Computed values

Crystal & Space group & Case & Functional & Remark & Substitutional energy [eV] \\
\hline
BaH$_{4}$O$_{2}$Br$_{2}$ & C2/c & sulfur replacing oxygen (SO), 1 of 16 replaced & DFT (PBEsol) & - & 3.29 \\
HfAgGe2 & P4/nmm & Al substituting for Ge (next to 4 Ge and 4 Hf), 1 in 16 & BEEF-vdW & doubtful: it includes the strain energy of another functional's geometry & -0.06 \\
Au$_{7}$ZnIn$_{2}$Sb$_{2}$ & Fmmm & copper replacing gold (CuAu) (6-fold site), 1 of 14 replaced & PET-OMat-S (machine-learned potential) & - & 0.54 \\
BaPd$_{4}$BiP$_{2}$ & P4/mmm & lead replacing bismuth (PbBi), 1 of 4 replaced & r2SCAN meta-GGA & - & -0.12 \\
TaIrCu$_{4}$ & F$\bar{4}$3m & lithium replacing copper (LiCu), 1 of 16 replaced & MACE-MPA-0 (machine-learned potential) & - & -0.01 \\
Sr$_{2}$Pt$_{3}$Zn$_{4}$In & C222 & nickel replacing zinc (NiZn) (site 1 of 3), 1 of 12 replaced & PET-OMat-S (machine-learned potential) & - & 1.01 \\
LaNiGe$_{3}$ & I4mm & aluminum replacing germanium (AlGe) (5-fold site), 1 of 15 replaced & r2SCAN+SOC & doubtful: it includes the strain energy of another functional's geometry & -0.01 \\
Ga$_{4}$Al$_{2}$N$_{5}$P & R3 & carbon replacing nitrogen (CN) (site 3 of 3), 1 of 10 replaced & MS-B86bl & doubtful: it includes the strain energy of another functional's geometry & 2.78 \\